Computed values

| formula | symmetry | system | functional | remark | result |
|---|---|---|---|---|---|
| CaPb2O2Br2 (001) surface | C2/m | - | r²SCAN+rVV10 | - | semilocal electron affinity 3.36 eV; semilocal ionisation energy 6.11 eV |
| Cd7ZnTe8 | F-43m | interstitial Mg | r²SCAN+rVV10 | with one Cd atom pushed out of its site | voltage for one added Mg atom -0.42 V; volume that one added Mg atom takes up 19.0 Å³ |
| SrAg | P63/mmc | (0001) surface | r²SCAN+rVV10 | - | surface energy 0.33 J/m² |
| Sc2AgIn | Fm-3m | - | r2SCAN | - | shear modulus 40 GPa; Young's modulus 103 GPa |
| Pt15B16As | Cm | - | r2SCAN | - | density 13.87 g/cm³; energy above competing phases 120 meV/atom; cohesive energy 5.97 eV/atom; states at Fermi level 0.18 per eV per atom |
| Y2Co3Si | R-3m | (11-26) surface, no spin | PBEsol | - | work function 3.43 eV |
| CaAg6Sn2 | R-3m | - | r²SCAN+rVV10 | - | formation energy 0.01 eV per atom |
| Ti2WPd | Fm-3m | - | r2SCAN | - | formation energy -0.27 eV per atom |
| Y2Ge2O7 | P43212 | - | r2SCAN | - | bulk modulus 147 GPa |
| Zr5Ge2Bi2 (100) surface | Cmce | - | r2SCAN | - | surface energy 0.66 J/m² |
| Ca3Mg2Cu2P4 | P-3m1 | sodium in an interstitial position | the study of a defect (r²SCAN, against HSE06's band edges) | - | defect's formation energy in mid-gap, under the growth that favours it 1.45 eV; interstitial's formation energy in mid-gap, from its element 1.45 eV |
| TmCuS2 | Pnma | - | r2SCAN | - | bulk modulus 81 GPa |